Relaxed structures from a DFT study of Si on La's site next to interstitial H in La2O3 (P-3m1)

They can include metastable forms, forms that only their symmetry keeps from distorting, and reference structures, such as a clean host or a free molecule. Many lattices were held, and may come from another functional. Learned potentials proposed many of the starting structures, and made any amorphous part.

A supercell with the defect (1 H, 47 La, 72 O and 1 Si atoms, charge +1, net moment 1 μB), relaxed in HSE06:
121
Lattice="0 13.6321 0 11.8057 -6.816 0 0 -6.816 -12.254" pbc="T T T"
O 9.844 -10.238 -12.223
O 3.82 -6.871 -12.188
O 7.863 -0.059 -12.245
O 8.154 -7.006 -12.105
O 5.865 -3.022 -12.137
La 3.926 2.34 -10.757
La 5.989 -7.953 -10.747
La 9.86 -7.969 -10.734
La 0.019 -4.576 -10.743
La 7.862 -4.57 -10.742
La 11.773 -4.586 -10.737
La 3.966 -4.477 -10.714
La 9.773 -1.153 -10.749
La 2 -1.102 -10.741
La 5.901 -1.111 -10.722
La 7.915 2.289 -10.745
La 1.928 5.664 -10.732
O 11.759 -2.299 -10.171
O 2.014 -5.674 -10.074
O 5.894 -5.676 -10.103
O 0.098 -2.321 -10.132
O 9.854 1.103 -10.125
O 1.964 1.161 -10.13
O 5.904 1.228 -10.118
O 3.946 4.598 -10.088
O 7.883 -9.121 -10.032
O 9.839 -5.658 -10.022
O 3.897 -2.251 -10.009
O 7.886 -2.296 -10.027
O 9.885 -7.968 -8.259
O 5.93 -7.938 -8.311
O 0.005 -4.559 -8.328
O 11.803 -4.531 -8.31
O 9.85 -1.154 -8.332
O 1.945 -1.101 -8.314
O 3.925 2.307 -8.321
O 7.896 2.259 -8.298
O 1.919 5.672 -8.308
O 7.853 -4.567 -8.249
O 3.957 -4.531 -8.248
O 5.9 -1.111 -8.229
La 0.039 -2.304 -7.662
La 11.779 -2.284 -7.655
La 9.858 1.105 -7.669
La 1.961 1.152 -7.675
La 5.904 1.17 -7.703
La 3.937 4.591 -7.689
La 7.894 4.555 -7.653
La 5.905 -5.699 -7.637
La 9.841 -5.687 -7.619
La 7.889 -2.279 -7.646
La 3.894 -2.247 -7.632
La 1.971 7.961 -7.64
O 1.916 -3.393 -6.176
O 7.875 -6.914 -6.091
O 9.869 -3.39 -6.124
O 7.966 0.04 -6.142
O 11.751 0.034 -6.104
O 0.038 0.07 -6.064
O 3.832 0.065 -6.147
O 9.809 3.345 -6.085
O 2.015 3.387 -6.109
O 5.899 3.389 -6.144
O 3.928 6.748 -6.123
O 5.914 -3.349 -6.046
La 3.881 2.289 -4.787
La 7.924 2.265 -4.777
La 5.89 -1.282 -4.686
La 9.797 -7.956 -4.559
La 3.953 -4.534 -4.581
La 11.78 -4.538 -4.597
La 1.925 -1.068 -4.612
La 9.862 -1.092 -4.609
La 11.784 2.27 -4.569
La 5.915 5.64 -4.607
La 1.999 5.665 -4.569
La 7.835 -4.495 -4.537
O 5.893 1.097 -4.112
O 3.862 -2.229 -4.006
O 7.902 -2.184 -3.962
O 0.022 4.552 -3.95
O 1.958 7.947 -3.951
O 5.902 7.908 -3.984
O 9.813 -5.683 -3.93
O 2.014 1.232 -3.882
O 9.765 1.2 -3.864
O 3.937 4.442 -3.894
O 7.875 4.433 -3.894
O 11.789 4.551 -3.937
Si 5.904 1.165 -2.444
O 11.799 -4.538 -2.157
O 1.969 -1.116 -2.189
O 9.851 -1.146 -2.193
O 5.913 5.716 -2.219
O 3.884 9.069 -2.172
O 7.905 -4.519 -2.123
O 4.5 1.943 -2.083
O 7.306 1.961 -2.129
O 11.771 2.268 -2.119
O 1.986 5.659 -2.136
O 9.809 5.652 -2.116
O 5.851 -0.429 -2.02
La 3.966 -2.312 -1.591
La 5.901 7.988 -1.56
La 9.83 -5.684 -1.502
La 11.787 -2.26 -1.532
La 7.8 -2.193 -1.533
La 1.935 1.15 -1.516
La 9.749 1.086 -1.465
La 4.016 4.517 -1.471
La 7.781 4.498 -1.475
La 1.938 7.932 -1.513
La 0.021 11.368 -1.535
H 4.448 0.253 -0.61
O 0.112 0.045 -0.052
O 2.188 3.277 -0.123
O 9.592 3.266 -0.082
O 5.881 -3.211 -0.047
O 11.748 0.019 -0.007
O 3.946 6.766 -0.013
O 2.043 10.274 -0.034
